Calculated properties

Crystal  System  Theory  Remark  Bader charge of the attacked Ge [e]  Bader charge of the leaving Se [e]  Bader charge of the molecule's attacking H [e]  Bader charge of the transferred H [e]
GeSe2 with an amorphous structure  reaction Ge-Se + H2 → Ge-H + H-Se of one molecule with one Ge-Se bond, at one 2.36 Å bond picked as typical, with the attacked Ge bonded to 4 Se, and the leaving Se to 2 Ge at an angle of 102° to the bond, at the transition state  r2SCAN+rVV10  a learned potential made the glass  1.06  -0.57  -0.20  0.15